[HSE06] wurtzite GaN (P6_3mc), defect pair of a vacant N site and an In substitutional on Ga, charge +2, spin 1/2, about Cs symmetry, nucleus: Ga with 4 N at 1.94 to 1.95 Å, 3.29 Å from the atom with the most spin, mean of 2 alike (remark: rough, as it's sensitive to the k-mesh; the isotropic part lacks core polarization): isotropic hyperfine parameter a(⁶⁹Ga) = 16.9 MHz, ⁶⁹Ga anisotropic hyperfine parameter b (A∥ = a + 2b) = 1.70 MHz